DFT results

wurtzite HgTe (P6₃mc), external pressure of 0.5 GPa by DFT-PBEsol -> enthalpy relative to the P3221 structure -17.00 meV/atom